AgCuHgSnTe4 in I-4, neutral Hg vacancy, 32-atom cell, from the pure elements | MS0 (remark: doubtful: it includes the strain energy of another functional's geometry) | defect formation energy 1.5 eV
Sr2Au4InGa3 in P-4m2, neutral vacant Au site (site 1 of 3), pure-element reservoirs, 30-atom supercell | WC (remark: doubtful: it includes the strain energy of another functional's geometry) | defect formation energy 1.3 eV
Y8As3Te4Se in R-3m, neutral vacant Y site (next to 3 As and 3 Te), pure-element reservoirs, 32-atom supercell | HSE06 (remark: doubtful: it includes the strain energy of another functional's geometry) | defect formation energy 2.3 eV
HfZrCS in R3m, neutral S self-interstitial, pure-element reservoirs, 28-atom supercell | MS1 (remark: doubtful: it includes the strain energy of another functional's geometry) | defect formation energy 5.7 eV
Sb3Te2 in R-3m, neutral vacant Te site, supercell of 65 atoms, under tellurium-rich conditions | r²SCAN | defect formation energy 0.3 eV
ScVF6 in Fm-3m, neutral vacant Sc site, pure-element reservoirs, 32-atom supercell | TM (remark: doubtful: it includes the strain energy of another functional's geometry) | defect formation energy 8.2 eV
Zr3IrRhNiAl3 in P3, neutral vacant Al site, pure-element reservoirs, 27-atom supercell | PBEsol | defect formation energy 2.9 eV
Na2MnSnSe4 in P-4, neutral Na-on-Mn antisite, 32-atom cell, from the pure elements | LDA (remark: doubtful: it includes the strain energy of another functional's geometry) | defect formation energy -0.8 eV
Y5Bi4Te in I4/m, neutral Te antisite on the Y site (next to 4 Bi and 2 Te), pure-element reservoirs, 30-atom supercell | r²SCAN (remark: doubtful) | defect formation energy 4.2 eV
In4Al2P5Sb in P1, neutral Al antisite on the In site (site 4 of 4), pure-element reservoirs, 48-atom supercell | LDA (remark: doubtful: it includes the strain energy of another functional's geometry) | defect formation energy -0.6 eV
BaPt4Al6 in P-6m2, neutral Al-on-Pt antisite (9-fold site), 33-atom cell, from the pure elements | PBEsol | defect formation energy 2.9 eV
CdGa4Bi4S in Cm, neutral vacant Bi site (site 3 of 4), pure-element reservoirs, 30-atom supercell | LDA (remark: doubtful: it includes the strain energy of another functional's geometry) | defect formation energy 1.9 eV
Sn3GeSi2 in I-4m2, neutral Sn interstitial, 30-atom cell, from the pure elements | r2SCAN+rVV10+SOC (remark: doubtful: it includes the strain energy of another functional's geometry) | defect formation energy 3.1 eV
CaPd6As4 in P-6m2, neutral vacant As site (6-fold site), pure-element reservoirs, 33-atom supercell | TM (remark: doubtful: it includes the strain energy of another functional's geometry) | defect formation energy 1.7 eV
Nb3Mo2 in I4/mmm, neutral Nb vacancy (14-fold site), 25-atom cell, Mo-rich | SG4 | defect formation energy 4.0 eV
AgCd2GaS2Se2 in Pm, neutral vacant S site (next to 2 Cd and 2 Ga), pure-element reservoirs, 32-atom supercell | SevenNet-0 (machine-learned potential) | defect formation energy 2.5 eV